DFT results

- LaNbSe4 in P2/c, no. 13: SevenNet-0+D3(BJ) (machine-learned potential) frequency of the lowest Γ-point optical mode (negative values denote imaginary frequencies) 36.33 cm⁻¹
- ordered CuAlS1.5Te0.5 in C2, no. 5, biaxial ε_∥ = +2.25%, (100) plane: r²SCAN static dielectric constant 8.9
- ordered AlP0.5As0.25Sb0.25 in R3m, no. 160, biaxial ε_∥ = +3%, (0001) plane: r2SCAN+D3(BJ) calculated band-gap energy 0.83 eV
- Na2Li2HfO4 in C2/m, no. 12: r2SCAN+D3(BJ)-ATM (remark: doubtful) harmonic average of the effective mass of holes over crystal directions 1.412 m_e